compound & case & method & remark & result \\
\hline
α-cristobalite SiO2(101) with 4.9 Si-H per nm² & reaction SiMe3(NMe2) → SiMe3* + NMe2* (opening one of the surface's Si-O bonds; SiMe3(NMe2) = (dimethylamino)trimethylsilane), 1.63 nm² cell, gas at 10 Pa & transition-state theory on optB88-vdW//r2SCAN+rVV10 & r2SCAN+rVV10 missed its lab check on sticking probabilities; the product can fall back, so it assumes a further step that takes 1 s; with estimated vibrations & log10(r$_{net}$ / s⁻¹) per site at 150 °C, competing reactions neglected -25.6; log10(r$_{net}$ / s⁻¹) per site at 250 °C, competing reactions neglected -23.8; log10(r$_{net}$ / s⁻¹) per site at 350 °C, competing reactions neglected -22.5; log10(r$_{net}$ / s⁻¹) per site at 450 °C, competing reactions neglected -21.6 \\
a-HfO$_{2}$ (6.7 OH/nm²) & reaction CH3O3S* + H2O → MeSO3H + OH* at a full inhibitor layer of methanesulfonic acid (bound by MeSO3H + OH* → CH3SO3* + H2O; 4.2 per nm²), 1.19 nm² slab cell, gas phase at 10 Pa & transition-state theory on r2SCAN+rVV10 & this method missed its lab check on layers' densities and losses; a higher saddle may lie on the way; an upper limit; one patch of a glass that a learned potential made; the loss may only thin the layer & log10(r$_{net}$ / s⁻¹) per site at 150 °C, competing reactions neglected -18.2; log10(r$_{net}$ / s⁻¹) per site at 250 °C, competing reactions neglected -14.5; log10(r$_{net}$ / s⁻¹) per site at 350 °C, competing reactions neglected -12.0; log10(r$_{net}$ / s⁻¹) per site at 450 °C, competing reactions neglected -10.2 \\
amorphous Al2O3 with 7.2 OH per nm² & reaction O-H* + Ru(EtCp)2 → O-Ru(EtCp)* + EtCpH (Ru(EtCp)2 = bis(ethylcyclopentadienyl)ruthenium) at a full inhibitor layer of (dimethylamino)trimethylsilane (bound by SiMe3(NMe2) + H* → SiC3H9* + C2H7N; 2.7 per nm²), less one molecule per cell,, 1.11 nm² cell, gas at 10 Pa & transition-state theory on ωB97M-V//r2SCAN+rVV10 & not checked against measurements; an unconfirmed saddle; one patch of a glass that a learned potential made; the slab has a lower form; with estimated vibrations & log10(r$_{net}$ / s⁻¹) per site at 150 °C, competing reactions neglected -28.7; log10(r$_{net}$ / s⁻¹) per site at 250 °C, competing reactions neglected -23.7; log10(r$_{net}$ / s⁻¹) per site at 350 °C, competing reactions neglected -20.3 \\
pristine (100) surface of TiN & reaction [C5H4N]* + RuCp2 → C5H5* + [C5H4N]Ru(C5H5)* (RuCp2 = bis(cyclopentadienyl)ruthenium) at a full inhibitor layer of pyridine (bound by pyridine → C5H4N* + ½ H2; 4.5 per nm²), 1.78 nm² slab cell, gas phase at 10 Pa & transition-state theory on rev-vdW-DF2//r2SCAN+rVV10 & not checked against measurements; from a constrained structure, not a true saddle; the final products' energy is unknown; with estimated vibrations & log10(r$_{net}$ / s⁻¹) per site at 150 °C, competing reactions neglected -67.1; log10(r$_{net}$ / s⁻¹) per site at 250 °C, competing reactions neglected -54.2; log10(r$_{net}$ / s⁻¹) per site at 350 °C, competing reactions neglected -45.5 \\
bare ruthenium(0001) & reaction Hf(NMe2)4 → C8H23HfN4* + H* (by C-H scission; Hf(NMe2)4 = tetrakis(dimethylamido)hafnium) at a full inhibitor layer of trimethoxy(propyl)silane (bound by Si(nPr)(OMe)3 → SiC6H15O3* + ½ H2; 1.9 per nm²), 1.57 nm² slab cell, gas phase at 10 Pa & transition-state theory on r2SCAN+rVV10 & not checked against measurements; assumes that the H is carried off; with estimated vibrations & log10(r$_{net}$ / s⁻¹) per site at 150 °C, competing reactions neglected -11.3; log10(r$_{net}$ / s⁻¹) per site at 250 °C, competing reactions neglected -10.5; log10(r$_{net}$ / s⁻¹) per site at 350 °C, competing reactions neglected -9.8 \\
amorphous Si$_{3}$N$_{4}$ surface with 4.3 NH$_{2}$ nm⁻² and 4.3 NH nm⁻² & reaction N-H* + Si2Cl6 → N-Si(SiCl3)Cl2* + HCl, 1.16 nm² slab cell, gas phase at 10 Pa & transition-state theory on optB88-vdW//r2SCAN+rVV10 & r2SCAN+rVV10 missed its lab check on sticking probabilities; includes a surface proton's move; its edge-sharing tetrahedra may be unusually reactive; one patch of a glass that a learned potential made; the adsorbed by-product has given its proton to another atom; the slab has a lower form & log10(r$_{net}$ / s⁻¹) per site at 150 °C, competing reactions neglected 4.0; log10(r$_{net}$ / s⁻¹) per site at 250 °C, competing reactions neglected 3.2; log10(r$_{net}$ / s⁻¹) per site at 350 °C, competing reactions neglected 2.3; log10(r$_{net}$ / s⁻¹) per site at 450 °C, competing reactions neglected 1.7 \\
bare tungsten(110) & reaction MoO2Cl2 → MoO2Cl2* (between the inhibitors) at a full inhibitor layer of pyridine (bound by pyridine → C5H4N* + ½ H2; 4.7 per nm²), 1.48 nm² slab cell, gas phase at 10 Pa & transition-state theory on rev-vdW-DF2//r2SCAN+rVV10 & not checked against measurements; from a constrained structure, not a true saddle; the adsorbed precursor is ionized, so this holds only at about one per cell; the inhibitors move aside, over an unknown barrier; the product can fall back, so it assumes a further step that takes 1 s; the top may be a constrained point on the way into the layer; with estimated vibrations & log10(r$_{net}$ / s⁻¹) per site at 250 °C, competing reactions neglected -5.8; log10(r$_{net}$ / s⁻¹) per site at 400 °C, competing reactions neglected -7.7; log10(r$_{net}$ / s⁻¹) per site at 550 °C, competing reactions neglected -8.8 \\